Ge₃Te₅(101̄0) [P3̄m1] by DFT (r2SCAN) → workfunction 4.99 eV
Ni6Cu12O [P21/m], (001) surface by DFT (r2SCAN) → workfunction 5.84 eV
Co₉Ge₂Si(0 0 1) [Immm] by DFT (r2SCAN) → workfunction 4.86 eV
MgCu2Si2 [I4/mmm], (101) surface by DFT (r2SCAN) → workfunction 3.66 eV